DFT results

r2SCAN predicts that ordered Ta$_{0.5}$Nb$_{0.5}$ (P2$_{1}$/m) has a states at Fermi level with spin-orbit coupling of 1.30 per eV per atom and a cohesive energy with spin-orbit coupling of 6.94 eV/atom.